Computed values

r2SCAN+rVV10 shifted to the HSE06 gap predicts that triclinic C13H11NO5 [P-1, #2] has a direct absorption edge (α = 1 μm⁻¹) of 3.14 eV, a computed excess of the optical onset over the energy gap of 0.11 eV, a direct absorption edge (α = 10 μm⁻¹) of 3.66 eV, a coefficient of direct absorption for 589 nm light of 0.00 per μm and a theoretical maximum power conversion efficiency of a 0.5 μm thick solar cell from direct absorption of 3.2 %.
DFT-r2SCAN predicts that orthorhombic Sc4Se5Y [Immm, #71] has a shear modulus of 43.1 GPa, a Young's modulus of 111 GPa, a Poisson ratio (ν) of 0.29, a D_calc of 5.22 g/cm3, a bulk modulus of elasticity of 86.8 GPa and a universal elastic anisotropy index of 2.3.